[PET-OMAD-S (machine-learned potential)] tetragonal Y2O2Te (I4/mmm): C44 = 8.11 GPa, Poisson's ratio from the Hill-averaged bulk and shear moduli = 0.259, polycrystalline longitudinal sound velocity = 4.831 km/s, transverse sound velocity vt of the polycrystalline aggregate = 2.756 km/s, Debye temperature (elastic) = 345.8 K
[PET-OMAD-S (machine-learned potential)] Sr2Mg2SiGe (P4mm): C44 = 30.63 GPa, Poisson's ratio from the Hill-averaged bulk and shear moduli = 0.191, polycrystalline longitudinal sound velocity = 4.862 km/s, transverse sound velocity vt of the polycrystalline aggregate = 3.004 km/s, Debye temperature (elastic) = 336.1 K
[PET-OMAD-S (machine-learned potential)] rhombohedral CsScSe2 (R-3m): C44 = 27.85 GPa, Poisson's ratio from the Hill-averaged bulk and shear moduli = 0.246, polycrystalline longitudinal sound velocity = 3.902 km/s, transverse sound velocity vt of the polycrystalline aggregate = 2.263 km/s, Debye temperature (elastic) = 246.2 K
[PET-MAD-S 1.6 (machine-learned potential)] trigonal KLiBe2Bi2 (P-3m1): C44 = 15.56 GPa, Poisson's ratio from the Hill-averaged bulk and shear moduli = 0.234, polycrystalline longitudinal sound velocity = 3.226 km/s, transverse sound velocity vt of the polycrystalline aggregate = 1.901 km/s, Debye temperature (elastic) = 219.1 K
[PET-OMAD-S (machine-learned potential)] rhombohedral Al8As5Sb3 (R3m): C44 = 29.39 GPa, Poisson's ratio from the Hill-averaged bulk and shear moduli = 0.272, empirically estimated Vickers hardness = 4.838 GPa, polycrystalline longitudinal sound velocity = 5.090 km/s, transverse sound velocity vt of the polycrystalline aggregate = 2.849 km/s, Debye temperature (elastic) = 322.3 K
[PET-OMat-S (machine-learned potential)] tetragonal NbMoCu2Al4 (P-4m2): C44 = 69.26 GPa, Poisson's ratio from the Hill-averaged bulk and shear moduli = 0.331
[DFT (PBEsol)] rhombohedral Hg2Zn3Se4Te (R3m): C44 = 15.42 GPa, Poisson's ratio from the Hill-averaged bulk and shear moduli = 0.347, polycrystalline longitudinal sound velocity = 3.434 km/s, transverse sound velocity vt of the polycrystalline aggregate = 1.664 km/s, Debye temperature (elastic) = 188.3 K
[DFT (PBEsol)] Mn5Al3 (Im-3m): C44 = 144.2 GPa, largest atomic spin magnetic moment = 1.594 μ_B, Poisson's ratio from the Hill-averaged bulk and shear moduli = 0.317
[PET-OMat-S (machine-learned potential)] tetragonal Cd5SSe4 (I-4): C44 = 22.27 GPa, Poisson's ratio from the Hill-averaged bulk and shear moduli = 0.347, polycrystalline longitudinal sound velocity = 3.576 km/s, transverse sound velocity vt of the polycrystalline aggregate = 1.731 km/s, Debye temperature (elastic) = 188.3 K
[DFT (PBEsol)] cubic MgHfPtPd (F-43m): C44 = 68.99 GPa, isotropically averaged Drude plasma energy = 5.708 eV, directionally averaged resistivity–mean free path product = 9.696 10⁻¹⁶ Ω m², Poisson's ratio from the Hill-averaged bulk and shear moduli = 0.372, polycrystalline longitudinal sound velocity = 4.152 km/s, transverse sound velocity vt of the polycrystalline aggregate = 1.876 km/s
[SevenNet-l3i5 (machine-learned potential)] trigonal Hf2Ta2CN3 (P3m1): C44 = 121.2 GPa, Poisson's ratio from the Hill-averaged bulk and shear moduli = 0.318, polycrystalline longitudinal sound velocity = 5.916 km/s, transverse sound velocity vt of the polycrystalline aggregate = 3.054 km/s, Debye temperature (elastic) = 451.2 K
[PET-OMAD-S (machine-learned potential)] tetragonal NiCu2Zn (P4/mmm): C44 = 92.44 GPa, Poisson's ratio from the Hill-averaged bulk and shear moduli = 0.319, polycrystalline longitudinal sound velocity = 5.178 km/s, transverse sound velocity vt of the polycrystalline aggregate = 2.668 km/s, Debye temperature (elastic) = 395.2 K
[DFT (PBEsol)] Sr2Au2PAs (P-6m2): C44 = 31.70 GPa, Poisson's ratio from the Hill-averaged bulk and shear moduli = 0.264, polycrystalline longitudinal sound velocity = 3.843 km/s, transverse sound velocity vt of the polycrystalline aggregate = 2.178 km/s, Debye temperature (elastic) = 252.6 K
[EAM (force field)] tetragonal Pt4Ag3 (I4/mmm): C44 = 54.21 GPa, Poisson's ratio from the Hill-averaged bulk and shear moduli = 0.361, polycrystalline longitudinal sound velocity = 3.655 km/s, transverse sound velocity vt of the polycrystalline aggregate = 1.704 km/s, Debye temperature (elastic) = 228.8 K
[PET-MAD-S 1.6 (machine-learned potential)] tetragonal Na5CuO2Te (P4/mmm): C44 = 11.12 GPa, Poisson's ratio from the Hill-averaged bulk and shear moduli = 0.278, polycrystalline longitudinal sound velocity = 4.303 km/s, transverse sound velocity vt of the polycrystalline aggregate = 2.387 km/s, Debye temperature (elastic) = 290.6 K
[PET-MAD-S 1.6+D3(BJ) (machine-learned potential)] NaSnAs (P63mc): C44 = 21.27 GPa, Poisson's ratio from the Hill-averaged bulk and shear moduli = 0.228
[MACE-MPA-0 (machine-learned potential)] tetragonal HfCu (P4/nmm): C44 = 63.67 GPa, Poisson's ratio from the Hill-averaged bulk and shear moduli = 0.312, polycrystalline longitudinal sound velocity = 4.180 km/s, transverse sound velocity vt of the polycrystalline aggregate = 2.185 km/s, Debye temperature (elastic) = 283.9 K
[PET-OMat-S (machine-learned potential)] trigonal B4N2PAs (P3m1): C44 = 138.8 GPa, Poisson's ratio from the Hill-averaged bulk and shear moduli = 0.214, empirically estimated Vickers hardness = 20.69 GPa, polycrystalline longitudinal sound velocity = 9.777 km/s, transverse sound velocity vt of the polycrystalline aggregate = 5.896 km/s, Debye temperature (elastic) = 922.0 K
[PET-OMat-S (machine-learned potential)] tetragonal K4IClBr2 (I-4): C44 = 2.18 GPa, Poisson's ratio from the Hill-averaged bulk and shear moduli = 0.426
[SevenNet-l3i5 (machine-learned potential)] IrGaO4 (I41md): C44 = 91.65 GPa, Poisson's ratio from the Hill-averaged bulk and shear moduli = 0.330, polycrystalline longitudinal sound velocity = 6.181 km/s, transverse sound velocity vt of the polycrystalline aggregate = 3.111 km/s, Debye temperature (elastic) = 470.9 K
[DFT (PBEsol)] LiBa2SbO (P4/mmm): C44 = 39.41 GPa, Poisson's ratio from the Hill-averaged bulk and shear moduli = 0.230, polycrystalline longitudinal sound velocity = 4.001 km/s, transverse sound velocity vt of the polycrystalline aggregate = 2.368 km/s, Debye temperature (elastic) = 262.5 K
[DFT (PBEsol)] tetragonal HfMnGa (I4mm): C44 = 79.72 GPa, Poisson's ratio from the Hill-averaged bulk and shear moduli = 0.308, polycrystalline longitudinal sound velocity = 4.785 km/s, transverse sound velocity vt of the polycrystalline aggregate = 2.520 km/s, Debye temperature (elastic) = 339.8 K
[DFT (PBEsol)] cubic RbNa2P (Fm-3m): C44 = 8.75 GPa
[SevenNet-l3i5 (machine-learned potential)] tetragonal La2Rh4NiPtB2 (I4/mmm): C44 = 22.05 GPa, Poisson's ratio from the Hill-averaged bulk and shear moduli = 0.402, polycrystalline longitudinal sound velocity = 4.494 km/s, transverse sound velocity vt of the polycrystalline aggregate = 1.822 km/s, Debye temperature (elastic) = 245.7 K